DFT results

r²SCAN with HSE06 band edges predicts that Be deposited on GaAs(100) (remark: this method failed a lab check: a barrier's change between two contacts on one III–V crystal; this method failed a lab check: a barrier's change between two nitrides or other such compounds on Si or Ge) has an n-type Schottky barrier height of 0.529 eV and a p-type Schottky barrier height of 0.696 eV. When Be on GaAs is measured, the Schottky barrier for electrons is 0.81 eV (300 K, vacuum cleaved, photoresponse).

r²SCAN+rVV10 with HSE06 band edges predicts that Fm$\bar{3}$m Rh(111) on Cm B$_4$C(010) (remark: this method failed a lab check: a barrier's change between two metals on one substrate) has an n-type Schottky barrier height of 2.27 eV and a p-type Schottky barrier height of 1.52 eV.